DFT results

Q: What does DFT-r2SCAN give for Ba2TiO4 (space group I4/mmm)?
A: The effective mass of holes in the a–b plane is 1.9 m₀ and the m*_h,∥c is 1.0 m₀.

Task: estimate the DFT-r2SCAN result for CrNi2Ir (space group Pmm2).
Answer: electronic density of states N(E_F) with SO coupling 0.95 per eV per atom and E_coh with spin-orbit coupling 4.80 eV per atom